lithium calcium uranium sulfide (Li₃Ca₂US₆) (C2/m)
functional: r2SCAN shifted to the HSE06 gap
refractive index at 589 nm normal to the ab plane: 2.30
RI at 589 nm (along a): 2.33
refractive index at 589 nm for light polarized along b: 2.33

Ba2EuTaO6 (R-3)
functional: HSE06 hybrid DFT
calculated Eg: 3.68 eV

Fe₃Sn intermetallic (I4/mmm)
functional: r2SCAN meta-GGA
interband ε2 at 3 eV: 13
interband ε2 at 5 eV: 7.3

aluminum germanide (AlGe) (Cm)
functional: r2SCAN meta-GGA
interband ε2 at 3 eV: 20
interband ε2 at 5 eV: 7.6

TaHfCAs (P3̄m1)
functional: r2SCAN meta-GGA
elastic shear modulus: 139 GPa
Young's modulus: 341 GPa
Poisson's ratio (μ): 0.22
mass density: 12.4 g/cm³
modulus of hydrostatic compression: 206 GPa
universal anisotropy index A^U: 0.25

lithium lead tin chloride (Li₂PbSnCl₆) (R3)
functional: r2SCAN+rVV10 shifted to the HSE06 gap
ordinary index no at 589 nm (E ⊥ c): 2.07
refractive index along the c axis at 589 nm: 2.05

Fe9Rh3B4 (Pm)
functional: r2SCAN meta-GGA
worst-axis ρ0λ: 24.5 ×10⁻¹⁶ Ω m²
degree of spin polarization of the current: 51 %

PdTl₂Br₂Cl₂ (Cmmm)
functional: r2SCAN+rVV10
number of 6s electrons per thallium atom in filled states: 2.0
band center ε_6s − E_VBM of occupied Tl states: -3.76 eV
number of 6p electrons per thallium atom in filled states: 0.8
number of 4d electrons per palladium atom in filled states: 8.8
band center ε_4d − E_VBM of occupied Pd states: -2.16 eV
number of 4p electrons per bromine atom in filled states: 5.3